Q: What does r2SCAN give for Pb2CaMoO6 (Fm-3m) (remark: doubtful)?
A: The directionally averaged hole effective mass (harmonic mean) is 1.924 m_e.

Task: estimate the PBEsol result for ordered PbZnS0.5Te1.5 (Pm).
Answer: directionally averaged hole effective mass (harmonic mean) 0.350 m_e

Task: estimate the PBE+D3 result for GaS (P-6m2) (on the lattice of GaSe).
Answer: directionally averaged hole effective mass (harmonic mean) 0.668 m_e

Task: estimate the PBE+D3 result for BaZnAsF (P4/nmm) (remark: doubtful: the gap is so narrow that the bands may be inverted).
Answer: directionally averaged hole effective mass (harmonic mean) 0.388 m_e

Task: estimate the PBE result for ordered Sn0.5Si0.5O2 (P2).
Answer: directionally averaged hole effective mass (harmonic mean) 4.746 m_e

Q: What does PBE+SOC give for a sheet of SnS2?
A: The directionally averaged hole effective mass (harmonic mean) is 0.858 m_e.

Task: estimate the AM05 result for GaAl2As2P (Cm) (+3.6% uniaxial strain along [100]).
Answer: directionally averaged hole effective mass (harmonic mean) 0.209 m_e

Task: estimate the r2SCAN result for Si3CO8 (C2).
Answer: directionally averaged hole effective mass (harmonic mean) 2.204 m_e, isotropic shear modulus μ (Hill approximation) 54.73 GPa and Young's modulus (Voigt–Reuss–Hill average) 111.4 GPa

Q: What does LDA give for Na2HCl (R-3m)?
A: The directionally averaged hole effective mass (harmonic mean) is 1.966 m_e, the isotropic shear modulus μ (Hill approximation) is 15.32 GPa, the Young's modulus (Voigt–Reuss–Hill average) is 38.69 GPa, the elastic modulus C11 is 45.09 GPa and the elastic modulus C12 is 19.84 GPa.

Task: estimate the PBE result for beta-tridymite SiO2 (P63/mmc) (-3% biaxial strain in the (11-20) plane, other dimensions held) (remark: doubtful).
Answer: directionally averaged hole effective mass (harmonic mean) 1.495 m_e and total energy per atom referenced to zero strain 34.69 meV atom⁻¹

Q: What does PBEsol give for orthorhombic perovskite SrZrO3 (Pnma) (-2% uniaxial strain along [010]) (remark: doubtful)?
A: The directionally averaged hole effective mass (harmonic mean) is 2.839 m_e.

Task: estimate the PBEsol result for ordered CuGa0.5In0.5O2 (P-3m1) (remark: doubtful).
Answer: directionally averaged hole effective mass (harmonic mean) 2.928 m_e

Q: What does PBEsol give for ordered Sn0.5Ge2.5N4 (R-3m) (+2% uniaxial strain along [1-100]) (remark: doubtful)?
A: The directionally averaged hole effective mass (harmonic mean) is 0.804 m_e.

Task: estimate the RPBE result for Tl2SnCl6 (Fm-3m) (at 1 GPa).
Answer: directionally averaged hole effective mass (harmonic mean) 0.973 m_e

Task: estimate the LDA result for AlTaO4 (Cmc21) (-1.5% uniaxial strain along [001]) (remark: doubtful).
Answer: directionally averaged hole effective mass (harmonic mean) 1.241 m_e

Task: estimate the PBE+U result for Mg2GeO4 (P-3m1).
Answer: directionally averaged hole effective mass (harmonic mean) 4.746 m_e

Task: estimate the PBEsol result for SrCdS2O8 (Amm2) (on the lattice of CaCdS2O8) (remark: doubtful).
Answer: directionally averaged hole effective mass (harmonic mean) 3.175 m_e

Q: What does PBEsol+D3(BJ) give for t-Se (+1% uniaxial strain along [0001]) (remark: doubtful: the gap is so narrow that the bands may be inverted)?
A: The directionally averaged hole effective mass (harmonic mean) is 0.161 m_e.
In experiments on unstrained Se (trigonal, P3121), the hole mass is 1.4 m_e (density-of-states).

Task: estimate the LDA result for ScAlSe2Te (R3m).
Answer: directionally averaged hole effective mass (harmonic mean) 0.383 m_e

Q: What does PBEsol give for TiSiO4 (P-3m1) (at 8 GPa)?
A: The directionally averaged hole effective mass (harmonic mean) is 1.074 m_e.

Task: estimate the GLLB-SC result for Na4SnO3 (Cc).
Answer: directionally averaged hole effective mass (harmonic mean) 2.183 m_e

Task: estimate the LAK result for Sb3V3N8 (Pm).
Answer: directionally averaged hole effective mass (harmonic mean) 0.829 m_e

Q: What does LDA give for Se5S (P1)?
A: The directionally averaged hole effective mass (harmonic mean) is 0.192 m_e.

Task: estimate the PBEsol result for Si2GeO6 (C222) (+0.75% biaxial strain in the (001) plane) (remark: doubtful).
Answer: directionally averaged hole effective mass (harmonic mean) 2.829 m_e